DFT results

When AsMgPSi in Cc is calculated with GGA-PBEsol, the bulk elastic modulus is 69 GPa.
We ran PET-OMat-S (machine-learned potential) on Al5As6GaIn2Sb2 in Fmm2 and found that its bulk elastic modulus is 56 GPa.
We ran r²SCAN on AlGaLa2 in Cmcm and found that its bulk elastic modulus is 58 GPa.
When GeLa2Pd2 in P4/mbm is calculated with GGA-PBEsol, the bulk elastic modulus is 84 GPa.
When Co3Nb2Zn2 in R-3m is calculated with GGA-PBEsol, the bulk elastic modulus is 168 GPa.
When Fe3Sb2Ti2 in R3m is calculated with MACE-MPA-0 (machine-learned potential), the bulk elastic modulus is 194 GPa.
We ran MACE-MPA-0 (machine-learned potential) on Au5Ca8PdZn2 in Fmm2 and found that its bulk elastic modulus is 41 GPa.
We ran PET-OMat-S (machine-learned potential) on BiCd4Na4P2Sb in Pm and found that its bulk elastic modulus is 35 GPa.
We ran SevenNet-0+D3(BJ) (machine-learned potential) on tetragonal Ge2O7Y2 and found that its bulk elastic modulus is 136 GPa.
We ran GGA-PBEsol on LaMo2Si2C in P4/mmm and found that its bulk elastic modulus is 180 GPa.
When MnNi4Si4Ge2 in C2 is calculated with MACE-MPA-0 (machine-learned potential), the bulk elastic modulus is 130 GPa.
We ran GGA-PBEsol on Cd4SeTe3 in Amm2 and found that its bulk elastic modulus is 44 GPa.